crystal & case & theory & remark & quadrupole coupling C_Q of ¹⁷O [MHz] & field-gradient asymmetry η \\
\hline
low-density non-crystalline InGaZnO$_{4}$ (mass density 4.75 g/cm³) & O atom (bonded to 2 In and 1 Ga; 2.50 Å from the defect) at an O vacancy (charge 0; the missing O was bonded to 2 In and 1 Ga; nearest metals Ga at 1.6 Å, In at 1.8 Å, In at 2.4 Å, Ga at 3.4 Å and In at 3.6 Å) & r2SCAN meta-GGA & such values missed their lab check; a learned potential made the glass & 5.59 & 0.25 \\